crystal  case  theory  remark  result
Cu at the (11-23)[1-100] symmetric tilt grain boundary in hcp Ru  substituting for Ru, 1.21 solute atoms per nm²  PBEsol + Landauer transport  the same calculation in r2SCAN missed its lab check on pure metals' clean boundaries; may not be converged  solute contribution to the specific grain boundary resistance 0 fΩ m²; RA 0.647 fΩ m²; mean electron reflectivity 52.8 %; Landauer conductance per unit area 0.8161 ×10¹⁵ S/m²
splitting of surface-bound Si₂H₆ into 2 surface-bound SiH₃ fragments on silicon-terminated TaSi₂(101̄2)  -  optB88-vdW//rev-vdW-DF2  not checked against measurements; an adsorbate has partly split  ΔE_rxn (species adsorbed separately) -0.61 eV
reaction MoCp(CO)(NO)* → MoCp(NO)* + CO* on Mo(110)  -  rev-vdW-DF2  this method puts whole depositions too far uphill  ΔE_rxn (species adsorbed separately) 0.85 eV
dissociation of adsorbed W(CO)₄ into adsorbed W(CO)₃ and CO on the Si-terminated (112) surface of tetragonal WSi₂  -  optB88-vdW//rev-vdW-DF2  the same calculation in rev-vdW-DF2 missed its lab check; no saddle, as the path falls straight to the products  energy of the highest point on the proposed path relative to the adsorbed reactant 0.24 eV